At the DFT (r2SCAN) level, GeSb2Se4 (I-4m2) shows a volume of 26.1 Å³ per atom.

According to GFN1-xTB (tight binding), CSi4 (R-3m) has a volume of 17.5 Å³ per atom.